Simulation summary

1. the aqueous cleavage of the Si-N bond of SiF3-NHSiH3 (a cluster model of silicon nitride) by OH⁻, 2 further explicit waters, etchant at 1 mol/L, an alternative to the lowest path found, associative path: LC-ωPBE-D3(BJ)/SMD//B3LYP-D4 (remark: this method missed its lab check; ωB97M-V's Si-N barriers are far below those from measured etch rates) activation free energy at 25 °C (largest rise from the reactants or any earlier minimum) 63.9 kJ/mol
2. α-cristobalite SiO2(101) with 4.9 single silanols per nm², reaction O-GaMe2* + MeNH2 → O-GaMe(NHMe)* + CH4 (co-reactant's ligand exchange; following O-H* + GaMe3 → O-GaMe2* + CH4; the grafted Ga is bonded to one O and one OH of the surface), 1.63 nm² cell: r2SCAN+rVV10 TS bond length of the new Ga-N bond 1.99 Å, TS bond length of the new H-O bond 1.66 Å, TS bond length of the new H-C bond 1.27 Å, saddle-point distance R(N···H) of the bond broken in the reaction 1.05 Å, saddle-point distance R(O···H) of the bond broken in the reaction 1.40 Å, saddle-point distance R(Ga···C) of the bond broken in the reaction 2.17 Å
3. non-crystalline In–Ga–Zn oxide with [In]:[Ga]:[Zn] = 3:1:1, O atom (bonded to 3 In and 1 Zn at 2.00 to 2.26 Å), pristine structure from quench run 6: r²SCAN (remark: such values missed their lab check; a learned potential made the glass) ¹⁷O quadrupole coupling C_Q (eQV_zz/h) 3.90 MHz, quadrupolar asymmetry parameter η$_{Q}$ 0.48
4. GaN(0001) with 0.75 ML OH and 0.25 ML H$_{2}$O together capping every top Ga atom, F atom (in F6Mo; bonded to Mo, and to Ga of the surface; one of 2 alike) of reacted MoF6 (turned into F6MoO (with O from the slab, on Ga)), θ = 0.95 nm⁻²: PBEsol ΔSCF on r2SCAN+rVV10 geometries (remark: its lab check passed, but had no case like this; the slab has an unscreened polarization field; the surface is metastable, as it has a lower form; the slab's own field lowers the top's lines by roughly 0.2 eV against the substrate's; other products may be lower) F 1s binding energy (referenced to the vacuum level of the adsorbate-free surface, calibrated to one measured line) 689.88 eV
5. bare anatase TiO2(101), recoil ejection of O from the surface, PKA: outermost O, 2 O-Ti bonds to the surface, polar angle 25° from the outward normal, random unblocked azimuth, 1.16 nm² cell, 0 K: RPBE on r2SCAN geometries (remark: not checked against measurements) unrelaxed removal energy of neutral O (all atoms fixed) 8.06 eV
6. the reaction Al(CH3)2(Cp)* → Al(CH3)(Cp)* + CH3* on Al-terminated Ni2Al3(10-11): rev-vdW-DF2 d$_{TS}$(Al-C), breaking bond 2.73 Å, rigid-slab imaginary frequency at the first-order saddle point, given as a positive number 58 1/cm, net Bader charge of the adsorbate at the transition state -1.27 e, zero-point energy correction to the forward activation energy 0.05 eV
7. Hf$_{0.5}$Zr$_{0.5}$O$_{2}$ + 12.5 at.% Ga (cation basis), orthorhombic Pbca, antipolar, with 3.12% of O sites empty to balance the dopant charge, in-plane lattice fixed to the polar phase's (001) plane at -2% biaxial strain, most stable orientation of this phase, one Hf$_{14}$Zr$_{14}$Ga$_{4}$O$_{62}$ special quasirandom structure: HSE06 on r2SCAN+rVV10 geometries (remark: not checked against measurements) energy difference from the polar Pca2_1 film, E − E$_{film}$(Pca2_1) 2.9 meV per formula unit
8. H diffusion away from the bulk at the Si-terminated TaSi$_{2}$(10-12) surface, most weakly bound H of a 9.8 atoms/nm² adlayer (10 per cell), others left on the surface, from its most stable site ≤2.15 Å deep to the most stable surface site, no tunneling: RPBE + harmonic transition-state theory on rescaled rev-vdW-DF2 geometries and vibrations (remark: not checked against measurements; metastable, as a structure with another adatom moved lies lower) log₁₀ rate constant (s⁻¹) at 200 °C 10.9, log₁₀ rate constant (s⁻¹) at 300 °C 11.3, log₁₀ rate constant (s⁻¹) at 400 °C 11.6
9. bare Rh(111) slab, C atom (bonded to 3 C, and to Rh of the surface) of intact adsorbed Pt(MeCp)Me3, θ = 1.01 nm⁻²: r2SCAN ΔSCF on r2SCAN+rVV10 geometries (remark: its lab check passed, but had no case like this; partly dissociated, with a bond stretched by over 18%) E$_{B}$(C 1s) (E$_{F}$ = 0, calibrated to one experimental line) 283.58 eV
10. fragmentation of surface-bound Al(N(CH$_{3}$)$_{2}$)(acac) into Al(N(CH$_{3}$)$_{2}$) and acetylacetonate adsorbates on RuAl(110) terminated by aluminum and ruthenium, acac: acetylacetonate: rev-vdW-DF2 (remark: DFT didn't follow the whole path) d$_{TS}$(Al-O), breaking bond 2.70 Å, rigid-slab imaginary frequency at the first-order saddle point, given as a positive number 78 1/cm, net Bader charge of the adsorbate at the transition state -0.73 e, zero-point energy correction to the forward activation energy -0.09 eV
11. CrO$_{2}$Cl$_{2}$ + Si$_{2}$Cl$_{6}$ → CrO$_{2}$(SiCl$_{3}$)Cl + SiCl$_{4}$ (silylation, gas phase): transition-state theory with Eckart tunneling on PBE0-D3(BJ)//ωB97X-D3(BJ) (remark: not checked against measurements) log₁₀ of the rate coefficient in cm³ molecule⁻¹ s⁻¹ at 100 °C in the high-pressure limit -45.5, log₁₀ of the rate coefficient in cm³ molecule⁻¹ s⁻¹ at 200 °C in the high-pressure limit -39.2, log₁₀ of the rate coefficient in cm³ molecule⁻¹ s⁻¹ at 300 °C in the high-pressure limit -35.0, log₁₀ of the rate coefficient in cm³ molecule⁻¹ s⁻¹ at 400 °C in the high-pressure limit -32.1
12. F at the Σ13 (510)[001] symmetric tilt grain boundary in bcc W, 1.3 solute atoms per nm²: GGA-PBEsol (remark: the same calculation in r2SCAN missed its lab check) segregation energy at the most stable site, relative to the most stable site in bulk W (negative = bound) -3.45 eV